Computed values

According to HSE06-D3(BJ)//r2SCAN+rVV10, the reaction Al-O-H* + Hf(NMe2)4 → Al-O-Hf(NMe2)3* + HNMe2 (next cycle's ligand exchange; following O-H* + AlMe3 → O-AlMe2* + CH4 and then O-AlMe2* + H2O → O-AlMe(OH)* + CH4 and then O-AlMe(OH)* + H2O → O-Al(OH)2* + CH4; the grafted Al is bonded to one O and one OH of the surface) on α-cristobalite SiO₂(101) surface with a single-silanol density of 4.9 nm⁻² (1.63 nm² simulation cell) (remark: r2SCAN+rVV10 missed its lab check on barriers; a barrierless path may exist; a higher saddle may lie on the way; a lower path may exist; other bonds change too; the starting surface has a lower form) has an activation barrier relative to the adsorbed state of 0.70 eV, a transition-state energy relative to the separated reactants of -1.44 eV and a backward barrier from the adsorbed products of 0.82 eV.